crystal & space group & method & result \\
\hline
FeF2 & Pbca & r2SCAN+U & maximum altermagnetic spin splitting 0.02 eV; average altermagnetic spin splitting 0.004 eV; energy gain of the most stable altermagnetic configuration over the lowest non-altermagnetic one 2.1 meV per magnetic atom \\
ordered Ga1.5Al0.5O3 & Cm & r²SCAN & theoretical density 5.42 g/cm3; energy relative to competing phases 5 meV atom⁻¹; E_coh 5.30 eV per atom \\
potassium gadolinium fluoride (K3GdF6) & P21/m & r2SCAN+rVV10 & volume per atom 15.8 Å3/atom \\
cobalt silicofluoride (CoSiF6) & R-3 & r2SCAN+U & formation enthalpy -3.04 eV per atom \\
sodium vanadium fluoride (NaV2F6) & Pmn21 & r²SCAN & magnetic moment 0.56 μB per atom \\
U2MoO7(PO4) & I-4m2 & r²SCAN & formation enthalpy -2.72 eV per atom \\
Bi2Th3O8I2 & I4/mmm & r2SCAN+rVV10 & formation enthalpy -2.97 eV per atom \\
Al2B3O6N & R3m & r²SCAN & calculated direct band gap 6.74 eV \\
calcium lutetium aluminum oxide (CaLuAlO4) & I4mm & r²SCAN & theoretical density 6.63 g/cm3; energy relative to competing phases 41 meV atom⁻¹; E_coh 6.50 eV per atom \\
CaGa3N3 & P3m1 & r²SCAN & theoretical density 5.44 g/cm3; energy relative to competing phases 31 meV atom⁻¹; E_coh 4.28 eV per atom \\
HgSi2S5 & P-4 & GGA-PBE & theoretical density 1.80 g/cm3; energy relative to competing phases 13 meV atom⁻¹; E_coh 3.61 eV per atom \\
Eu(SCN)2 & C2/c & r2SCAN+U, with Eu²⁺ and U = 5 eV & bottom of the unoccupied 4f states (r2SCAN+U) 11.6 eV; highest filled 4f level in r2SCAN+U 0.9 eV \\
V2NiP & I-4 & GGA-PBE & theoretical density 6.46 g/cm3; energy relative to competing phases 83 meV atom⁻¹; E_coh 5.34 eV per atom; DOS at EF 1.27 per eV per atom \\
YPdAs & P63/mmc & r²SCAN & theoretical density 7.47 g/cm3; E_coh 4.99 eV per atom; DOS at EF 0.235 per eV per atom \\
Cs2LiAgTe4 & I-4m2 & r²SCAN & magnetic moment 0.00 μB per atom \\
CsSrBi & P4/nmm & GGA-PBE & formation enthalpy -0.73 eV per atom \\